Relaxed structures from a DFT study of S on Si's site at the 30° Shockley partial in Si (Fd-3m)

They can include metastable forms and reference structures, such as a clean host or a free molecule. Learned potentials proposed many of the starting structures, and made any amorphous part.

The defect in the dipole's cell (SSi575), relaxed in r2SCAN:
576
Lattice="20.5541 -18.8822 0.9265 19.5229 18.8822 -0.7957 0 0 15.3992" pbc="T T T"
Si 11.992 9.036 -0.319
Si 27.574 9.807 -0.252
Si 16.497 5.893 -0.151
Si 25.386 6.667 -0.167
Si 25.364 9.016 -0.18
Si 14.232 9.818 -0.206
Si 14.256 12.187 -0.187
Si 16.548 3.536 -0.083
Si 23.229 3.528 -0.063
Si 23.174 5.881 -0.119
Si 18.723 6.67 -0.122
Si 18.705 9.026 -0.14
Si 20.93 9.808 -0.134
Si 20.939 12.164 -0.108
Si 23.16 12.949 -0.132
Si 16.5 12.958 -0.119
Si 23.196 15.305 -0.068
Si 21.02 2.74 -0.041
Si 16.556 15.318 -0.045
Si 18.8 16.108 -0.02
Si 12.38 -0.413 0.142
Si 18.919 -0.398 0.087
Si 14.55 0.389 0.07
Si 21.126 0.387 0.072
Si 12.423 -2.782 0.266
Si 25.761 -2.739 0.252
Si 28.092 -6.653 0.399
Si 10.29 -6.041 0.436
Si 10.285 -3.732 0.436
Si 30.327 -3.444 0.427
Si 30.329 -5.837 0.5
Si 8.052 -6.739 0.562
Si 5.88 -2.772 0.67
Si 32.594 -2.718 0.806
Si 5.959 -0.391 0.843
Si 3.796 0.41 0.932
Si 39.536 -0.405 1.069
Si 37.335 0.397 1.13
Si 32.93 -0.368 1.177
Si 4.067 2.765 1.159
Si 6.335 3.531 1.24
Si 6.378 5.897 1.317
Si 33.141 3.574 1.412
Si 33.119 5.926 1.47
Si 8.627 6.652 1.517
S 30.92 0.62 1.579
Si 30.914 2.875 1.596
Si 28.716 6.679 1.64
Si 28.697 9.028 1.647
Si 10.875 9.848 1.578
Si 9.188 -0.626 1.716
Si 10.951 2.695 1.68
Si 13.135 5.883 1.68
Si 26.509 5.89 1.747
Si 15.355 9.037 1.734
Si 13.173 3.519 1.762
Si 26.554 3.538 1.802
Si 19.842 5.882 1.812
Si 15.365 6.674 1.758
Si 22.059 6.664 1.803
Si 22.038 9.017 1.788
Si 17.589 9.812 1.781
Si 24.254 9.797 1.753
Si 24.255 12.146 1.775
Si 17.607 12.171 1.808
Si 19.837 12.954 1.825
Si 28.89 -0.356 1.929
Si 17.679 2.745 1.864
Si 24.355 2.742 1.862
Si 19.896 3.527 1.871
Si 19.888 15.311 1.896
Si 22.115 16.107 1.879
Si 15.597 -0.401 2.042
Si 22.285 -0.401 1.99
Si 11.247 0.368 2.037
Si 17.801 0.392 2.006
Si 24.497 0.389 1.964
Si 17.96 -16.116 2.095
Si 20.189 -15.32 2.076
Si 20.24 -12.961 2.148
Si 20.177 -3.537 2.114
Si 15.725 -2.756 2.129
Si 22.396 -2.753 2.121
Si 15.816 -12.177 2.199
Si 22.472 -12.174 2.165
Si 15.816 -9.823 2.227
Si 22.492 -9.812 2.195
Si 18.033 -9.035 2.19
Si 24.727 -9.027 2.243
Si 18.013 -6.679 2.179
Si 24.722 -6.66 2.222
Si 13.571 -5.912 2.243
Si 20.231 -5.893 2.169
Si 13.527 -3.557 2.192
Si 26.924 -3.487 2.218
Si 11.389 -9.074 2.35
Si 26.96 -5.864 2.298
Si 9.172 -2.886 2.327
Si 29.184 -2.688 2.308
Si 29.201 -9.847 2.401
Si 11.376 -6.735 2.371
Si 31.447 -6.649 2.467
Si 6.944 -5.958 2.499
Si 6.963 -3.619 2.544
Si 33.694 -5.889 2.651
Si 33.733 -3.52 2.739
Si 7.259 0.366 2.694
Si 36.002 -2.766 2.812
Si 2.729 -0.407 2.848
Si 0.543 0.4 2.895
Si 36.204 -0.405 3.034
Si 34.016 0.423 3.137
Si 7.479 2.707 3.148
Si 34.18 2.781 3.328
Si 32.032 6.691 3.426
Si 9.749 3.436 3.535
Si 9.753 5.828 3.476
Si 29.827 5.904 3.547
Si 11.992 9.036 3.531
Si 29.848 3.551 3.601
Si 11.988 6.654 3.577
Si 14.228 9.826 3.645
Si 27.583 9.808 3.584
Si 14.318 2.737 3.728
Si 27.657 2.762 3.732
Si 16.493 5.887 3.699
Si 23.182 5.881 3.725
Si 18.72 6.667 3.728
Si 25.394 6.669 3.678
Si 18.706 9.025 3.709
Si 25.369 9.02 3.666
Si 20.93 9.808 3.714
Si 14.249 12.198 3.668
Si 20.946 12.165 3.739
Si 16.494 12.96 3.732
Si 23.169 12.95 3.715
Si 21.027 2.741 3.804
Si 16.543 3.529 3.768
Si 23.236 3.527 3.781
Si 16.546 15.318 3.81
Si 23.217 15.308 3.776
Si 18.788 16.109 3.831
Si 18.955 -0.397 3.921
Si 25.619 -0.397 3.906
Si 14.44 0.386 3.949
Si 21.159 0.388 3.902
Si 27.829 0.417 3.891
Si 21.28 -16.115 3.991
Si 16.876 -15.317 4.045
Si 23.521 -15.32 4.017
Si 19.055 -2.752 4.028
Si 12.227 -0.43 4.046
Si 16.912 -12.962 4.112
Si 23.578 -12.96 4.092
Si 19.134 -12.174 4.082
Si 19.145 -9.817 4.112
Si 21.37 -9.032 4.116
Si 21.353 -6.675 4.101
Si 16.9 -5.898 4.104
Si 23.58 -5.893 4.131
Si 16.847 -3.544 4.052
Si 23.531 -3.535 4.064
Si 12.416 -2.776 4.122
Si 25.757 -2.744 4.112
Si 25.819 -12.184 4.158
Si 12.506 -9.854 4.242
Si 25.845 -9.816 4.182
Si 14.71 -9.043 4.163
Si 14.691 -6.691 4.155
Si 28.084 -9.033 4.298
Si 28.092 -6.652 4.255
Si 10.246 -5.919 4.291
Si 10.227 -3.557 4.298
Si 30.348 -3.437 4.319
Si 8.047 -6.728 4.405
Si 30.327 -5.828 4.355
Si 5.92 -2.793 4.511
Si 6.135 -0.43 4.633
Si 32.619 -2.709 4.663
Si 3.928 0.392 4.738
Si 39.499 -0.405 4.923
Si 32.846 -0.368 5.02
Si 37.308 0.396 4.985
Si 4.086 2.756 4.998
Si 6.348 3.522 5.074
Si 6.387 5.891 5.158
Si 33.106 3.601 5.287
Si 33.133 5.937 5.334
Si 8.632 6.651 5.361
Si 10.875 9.851 5.428
Si 10.923 2.681 5.544
Si 30.936 2.776 5.522
Si 13.126 5.873 5.532
Si 28.709 6.69 5.486
Si 28.694 9.033 5.487
Si 13.159 3.504 5.616
Si 26.504 5.891 5.597
Si 15.36 6.667 5.606
Si 22.062 6.663 5.648
Si 15.354 9.032 5.58
Si 22.038 9.016 5.635
Si 17.589 9.809 5.629
Si 24.254 9.795 5.6
Si 24.251 12.144 5.627
Si 17.684 2.746 5.709
Si 24.348 2.743 5.714
Si 19.9 3.528 5.716
Si 26.546 3.541 5.66
Si 19.844 5.882 5.658
Si 17.61 12.168 5.653
Si 19.841 12.954 5.671
Si 19.895 15.312 5.736
Si 22.124 16.108 5.719
Si 15.632 -0.402 5.847
Si 22.268 -0.402 5.843
Si 28.945 -0.351 5.843
Si 17.827 0.393 5.825
Si 24.474 0.389 5.818
Si 17.955 -16.12 5.95
Si 20.182 -15.32 5.928
Si 20.235 -12.963 5.999
Si 22.464 -12.175 6.017
Si 22.485 -9.817 6.045
Si 18.037 -9.029 6.042
Si 18.014 -6.676 6.032
Si 20.231 -5.892 6.021
Si 13.534 -3.56 6.039
Si 20.177 -3.537 5.964
Si 15.73 -2.756 5.969
Si 22.394 -2.754 5.971
Si 11.092 0.348 5.986
Si 15.821 -12.164 6.054
Si 15.821 -9.815 6.08
Si 24.717 -9.036 6.094
Si 24.709 -6.674 6.072
Si 13.576 -5.914 6.083
Si 26.908 -3.52 6.072
Si 29.202 -9.847 6.25
Si 11.389 -9.078 6.17
Si 11.38 -6.74 6.169
Si 26.94 -5.883 6.15
Si 29.128 -2.69 6.162
Si 31.05 0.553 6.174
Si 31.447 -6.647 6.318
Si 9.146 -2.876 6.304
Si 6.938 -5.962 6.353
Si 6.945 -3.624 6.422
Si 33.692 -5.879 6.514
Si 33.73 -3.508 6.595
Si 2.775 -0.403 6.646
Si 7.096 0.394 6.646
Si 36.003 -2.757 6.669
Si 0.58 0.398 6.705
Si 36.222 -0.399 6.911
Si 9.144 -0.623 6.959
Si 34.017 0.385 6.971
Si 7.451 2.725 7.018
Si 34.172 2.753 7.163
Si 9.746 5.834 7.329
Si 32.02 6.719 7.276
Si 9.734 3.444 7.391
Si 29.817 3.623 7.415
Si 29.803 5.956 7.415
Si 11.984 6.654 7.427
Si 11.993 9.035 7.379
Si 27.573 9.808 7.425
Si 16.499 5.892 7.547
Si 25.385 6.668 7.526
Si 25.364 9.016 7.515
Si 14.232 9.818 7.493
Si 14.258 12.186 7.51
Si 14.331 2.737 7.574
Si 27.652 2.764 7.586
Si 16.55 3.535 7.614
Si 23.227 3.528 7.632
Si 23.175 5.88 7.575
Si 18.725 6.669 7.576
Si 18.707 9.026 7.558
Si 20.931 9.807 7.564
Si 20.94 12.164 7.59
Si 23.16 12.948 7.565
Si 16.502 12.956 7.579
Si 16.563 15.314 7.649
Si 23.196 15.305 7.629
Si 27.748 0.408 7.702
Si 21.019 2.74 7.654
Si 18.806 16.107 7.678
Si 21.29 -16.117 7.832
Si 12.381 -0.413 7.839
Si 18.923 -0.397 7.777
Si 25.567 -0.398 7.771
Si 14.552 0.389 7.767
Si 21.132 0.386 7.755
Si 16.863 -15.327 7.898
Si 23.53 -15.324 7.857
Si 23.581 -12.965 7.936
Si 19.131 -12.178 7.934
Si 16.842 -3.538 7.903
Si 23.524 -3.541 7.917
Si 19.05 -2.751 7.878
Si 16.911 -12.969 7.962
Si 25.823 -12.193 8.003
Si 19.144 -9.821 7.962
Si 25.844 -9.824 8.029
Si 14.707 -9.034 8.014
Si 21.367 -9.035 7.968
Si 14.684 -6.684 8.007
Si 21.35 -6.678 7.953
Si 16.894 -5.892 7.956
Si 23.575 -5.897 7.981
Si 12.423 -2.781 7.964
Si 25.744 -2.748 7.958
Si 12.494 -9.819 8.096
Si 28.082 -9.04 8.147
Si 28.086 -6.66 8.103
Si 10.29 -6.04 8.132
Si 10.285 -3.731 8.133
Si 30.323 -3.444 8.147
Si 8.052 -6.739 8.248
Si 30.319 -5.832 8.204
Si 5.88 -2.774 8.367
Si 32.58 -2.684 8.503
Si 5.954 -0.392 8.541
Si 3.789 0.409 8.631
Si 39.572 -0.41 8.765
Si 37.388 0.395 8.813
Si 32.775 -0.326 8.863
Si 4.067 2.764 8.857
Si 6.335 3.53 8.94
Si 6.378 5.896 9.016
Si 33.114 3.592 9.116
Si 33.132 5.933 9.17
Si 8.627 6.65 9.216
Si 30.895 2.884 9.342
Si 28.683 6.747 9.332
Si 28.68 9.075 9.343
Si 10.876 9.846 9.277
Si 9.186 -0.626 9.415
Si 10.951 2.695 9.379
Si 13.136 5.882 9.378
Si 26.496 5.902 9.449
Si 15.357 9.036 9.432
Si 24.255 9.798 9.449
Si 13.174 3.518 9.461
Si 26.535 3.549 9.504
Si 19.842 5.882 9.51
Si 15.367 6.673 9.457
Si 22.06 6.664 9.5
Si 22.038 9.017 9.486
Si 17.591 9.811 9.481
Si 24.255 12.147 9.473
Si 17.61 12.17 9.506
Si 19.84 12.953 9.525
Si 17.68 2.746 9.563
Si 24.339 2.748 9.565
Si 19.897 3.527 9.569
Si 19.893 15.309 9.594
Si 22.119 16.105 9.58
Si 15.602 -0.399 9.739
Si 22.246 -0.402 9.694
Si 28.815 -0.378 9.66
Si 11.246 0.367 9.736
Si 17.808 0.393 9.701
Si 24.437 0.393 9.67
Si 17.974 -16.119 9.79
Si 20.196 -15.32 9.774
Si 20.242 -12.963 9.847
Si 20.174 -3.538 9.814
Si 15.727 -2.754 9.827
Si 22.389 -2.754 9.821
Si 15.819 -12.163 9.899
Si 22.471 -12.179 9.865
Si 15.821 -9.814 9.927
Si 22.486 -9.82 9.895
Si 18.036 -9.029 9.89
Si 24.718 -9.04 9.942
Si 18.013 -6.676 9.878
Si 24.706 -6.679 9.922
Si 13.572 -5.906 9.941
Si 20.23 -5.892 9.869
Si 13.529 -3.553 9.891
Si 26.896 -3.527 9.921
Si 30.875 0.623 9.937
Si 11.386 -9.063 10.049
Si 26.936 -5.889 9.999
Si 9.171 -2.887 10.025
Si 29.119 -2.703 10.001
Si 29.201 -9.849 10.1
Si 11.377 -6.727 10.07
Si 31.45 -6.653 10.158
Si 6.945 -5.963 10.194
Si 6.963 -3.623 10.241
Si 33.697 -5.885 10.346
Si 33.739 -3.516 10.405
Si 7.255 0.364 10.394
Si 36.014 -2.768 10.503
Si 2.733 -0.409 10.556
Si 0.548 0.398 10.604
Si 36.285 -0.415 10.713
Si 34.109 0.371 10.749
Si 7.478 2.706 10.848
Si 34.199 2.748 10.989
Si 32.028 6.712 11.115
Si 9.748 3.434 11.235
Si 29.794 3.718 11.243
Si 9.753 5.827 11.175
Si 29.787 6.026 11.247
Si 11.993 9.034 11.229
Si 11.988 6.652 11.276
Si 14.23 9.825 11.344
Si 27.575 9.823 11.293
Si 14.319 2.738 11.428
Si 27.655 2.77 11.421
Si 16.495 5.887 11.399
Si 23.176 5.886 11.428
Si 18.722 6.667 11.428
Si 25.385 6.679 11.378
Si 18.707 9.025 11.409
Si 25.365 9.028 11.368
Si 20.932 9.807 11.415
Si 14.251 12.197 11.36
Si 20.947 12.165 11.44
Si 23.17 12.949 11.416
Si 16.497 12.957 11.432
Si 21.02 2.743 11.507
Si 16.544 3.528 11.468
Si 23.226 3.532 11.484
Si 16.552 15.316 11.5
Si 23.218 15.307 11.478
Si 18.793 16.106 11.531
Si 18.947 -0.396 11.628
Si 25.522 -0.397 11.623
Si 14.443 0.387 11.648
Si 21.146 0.39 11.614
Si 27.695 0.402 11.559
Si 21.285 -16.116 11.69
Si 16.881 -15.319 11.734
Si 23.524 -15.321 11.718
Si 19.054 -2.75 11.729
Si 12.23 -0.429 11.745
Si 16.917 -12.963 11.804
Si 23.578 -12.962 11.792
Si 19.136 -12.174 11.78
Si 19.145 -9.818 11.811
Si 21.368 -9.034 11.816
Si 21.349 -6.678 11.803
Si 16.902 -5.894 11.805
Si 23.574 -5.898 11.831
Si 16.848 -3.541 11.753
Si 23.521 -3.541 11.768
Si 12.417 -2.775 11.822
Si 25.739 -2.745 11.807
Si 25.82 -12.186 11.859
Si 12.509 -9.839 11.941
Si 25.844 -9.818 11.881
Si 14.713 -9.032 11.861
Si 14.693 -6.682 11.854
Si 28.091 -6.657 11.949
Si 28.084 -9.037 11.997
Si 10.246 -5.915 11.992
Si 30.329 -5.836 12.045
Si 10.227 -3.555 11.998
Si 30.343 -3.449 11.981
Si 8.043 -6.717 12.111
Si 5.923 -2.798 12.212
Si 32.628 -2.728 12.333
Si 6.136 -0.434 12.336
Si 3.929 0.39 12.445
Si 30.925 0.62 12.398
Si 39.505 -0.408 12.641
Si 32.986 -0.397 12.659
Si 37.316 0.396 12.688
Si 4.087 2.755 12.7
Si 6.349 3.521 12.775
Si 33.137 3.612 12.933
Si 6.387 5.89 12.858
Si 33.142 5.948 13.015
Si 30.938 2.865 13.068
Si 8.632 6.65 13.062
Si 10.876 9.846 13.127
Si 10.924 2.681 13.244
Si 13.127 5.873 13.232
Si 28.691 6.726 13.204
Si 28.686 9.061 13.207
Si 13.159 3.504 13.316
Si 26.538 3.549 13.339
Si 26.496 5.901 13.298
Si 15.36 6.667 13.306
Si 15.354 9.032 13.279
Si 22.037 9.017 13.338
Si 17.589 9.809 13.33
Si 24.253 9.797 13.305
Si 24.251 12.145 13.331
Si 28.995 -0.35 13.405
Si 17.682 2.747 13.412
Si 24.341 2.748 13.415
Si 19.898 3.529 13.421
Si 19.843 5.883 13.361
Si 22.06 6.664 13.353
Si 17.61 12.169 13.354
Si 19.841 12.954 13.372
Si 19.895 15.312 13.439
Si 22.124 16.107 13.421
Si 15.63 -0.401 13.55
Si 17.825 0.394 13.532
Si 24.445 0.395 13.542
Si 17.962 -16.118 13.639
Si 20.189 -15.319 13.627
Si 22.249 -0.401 13.564
Si 20.237 -12.961 13.698
Si 15.828 -12.157 13.743
Si 22.467 -12.173 13.717
Si 22.487 -9.813 13.745
Si 18.039 -9.026 13.741
Si 18.014 -6.674 13.733
Si 20.231 -5.891 13.722
Si 13.534 -3.558 13.74
Si 20.175 -3.536 13.667
Si 15.73 -2.755 13.67
Si 22.391 -2.753 13.674
Si 11.094 0.348 13.686
Si 15.824 -9.808 13.776
Si 24.721 -9.032 13.794
Si 24.715 -6.668 13.77
Si 13.576 -5.911 13.784
Si 26.949 -5.876 13.844
Si 26.916 -3.508 13.762
Si 29.15 -2.684 13.827
Si 29.203 -9.848 13.949
Si 11.389 -9.072 13.871
Si 11.38 -6.735 13.871
Si 31.448 -6.652 14.01
Si 9.146 -2.876 14.005
Si 6.938 -5.962 14.062
Si 6.946 -3.625 14.127
Si 33.693 -5.889 14.21
Si 33.735 -3.518 14.276
Si 7.099 0.393 14.346
Si 36.003 -2.768 14.362
Si 2.773 -0.404 14.355
Si 0.576 0.398 14.419
Si 36.196 -0.408 14.606
Si 33.999 0.422 14.637
Si 9.147 -0.623 14.659
Si 7.452 2.725 14.718
Si 34.181 2.779 14.831
Si 29.84 3.568 15.05
Si 9.747 5.833 15.029
Si 32.031 6.713 14.962
Si 9.734 3.444 15.091
Si 29.826 5.923 15.088
Si 11.984 6.655 15.128
Si 27.846 0.427 15.336
Si 14.33 2.737 15.275
Si 27.657 2.774 15.261
Si 25.633 -0.391 15.447
Si 21.288 -16.116 15.535
Si 16.878 -15.318 15.587
Si 23.53 -15.323 15.558
Si 23.582 -12.963 15.636
Si 19.134 -12.174 15.633
Si 16.84 -3.539 15.605
Si 23.534 -3.533 15.616
Si 19.048 -2.751 15.581
Si 16.912 -12.962 15.655
Si 25.825 -12.19 15.703
Si 19.147 -9.817 15.662
Si 25.847 -9.82 15.728
Si 14.708 -9.037 15.712
Si 21.371 -9.031 15.668
Si 14.683 -6.687 15.707
Si 21.356 -6.673 15.653
Si 16.893 -5.893 15.656
Si 23.584 -5.89 15.68
Si 12.495 -9.823 15.793
Si 28.086 -9.036 15.847
